{"formula": "Sn2TeSe6", "sg": "C2/m, monoclinic", "case": "2D slab, 1 monolayer", "xc": "rVV10", "ionization potential (IP) [eV]": 5.85}
{"formula": "MnCoGe(10-10) surface", "sg": "P-62m, hexagonal", "case": "21.0 Å thick", "xc": "HSE06", "density of states within about 0.2 eV of the Fermi energy [states/eV per atom]": 0.161, "DOS spin polarization near EF [%]": 64.95, "highest spin magnetic moment among all atomic sites [μ_B]": 4.019}